Simulation summary

Task: estimate the r²SCAN result for TaNb4Mo (space group Cmmm) (+2% uniaxial strain along [100], other dimensions held) (remark: without LO-TO splitting).
Answer: maximum zone-center phonon frequency (no LO-TO splitting) 221 cm-1

Q: What does r²SCAN give for CdHg₂ZnS₄ (space group #8) (-1.5% strain along the [100] axis, no transverse cell relaxation) (remark: without LO-TO splitting)?
A: The maximum zone-center phonon frequency (no LO-TO splitting) is 321 cm-1.

Q: What does MACE-MPA-0 (machine-learned potential) give for SnGe₄O₉ (space group #5) (remark: without LO-TO splitting)?
A: The maximum zone-center phonon frequency (no LO-TO splitting) is 861 cm-1.

Q: What does r²SCAN give for BaLa₂Ir (space group #160) (remark: without LO-TO splitting)?
A: The maximum zone-center phonon frequency (no LO-TO splitting) is 136 cm-1.

Q: What does rVV10 give for Hf3S3Se2Te (space group P3m1) (+0.75% biaxial strain in the (0001) plane) (remark: without LO-TO splitting)?
A: The maximum zone-center phonon frequency (no LO-TO splitting) is 299 cm-1.

Task: estimate the GGA-PBEsol result for ZrCuIn₂ (space group #123) (at the lattice parameters of ZrAgIn₂) (remark: without LO-TO splitting).
Answer: maximum zone-center phonon frequency (no LO-TO splitting) 198 cm-1

Task: estimate the GGA-PBEsol result for WP (space group #109) (remark: without LO-TO splitting).
Answer: maximum zone-center phonon frequency (no LO-TO splitting) 450 cm-1

Q: What does r²SCAN give for BaSiF6 (space group R-3m) (remark: without LO-TO splitting)?
A: The maximum zone-center phonon frequency (no LO-TO splitting) is 716 cm-1.

Task: estimate the optB86b-vdW result for MoSi2-type Ti₂Pd (space group #139) (remark: without LO-TO splitting).
Answer: maximum zone-center phonon frequency (no LO-TO splitting) 312 cm-1

Task: estimate the HSE result for Fe₂CrCSn (space group #123) (remark: doubtful; without LO-TO splitting).
Answer: maximum zone-center phonon frequency (no LO-TO splitting) 590 cm-1

Q: What does HSE give for CaMg₂PAs (space group #156) (remark: without LO-TO splitting)?
A: The maximum zone-center phonon frequency (no LO-TO splitting) is 310 cm-1.

Q: What does r²SCAN give for Mg3Y6Cu2Ni (space group Cmmm) (+0.5% biaxial strain in the (010) plane) (remark: without LO-TO splitting)?
A: The maximum zone-center phonon frequency (no LO-TO splitting) is 220 cm-1.